Calculated properties

TaNbWMo (P4mm)
functional: vdW-DF-C09
density of states within about 0.2 eV of the Fermi level: 0.624 states/eV per atom
mean Fermi velocity: 7.106 10⁵ m/s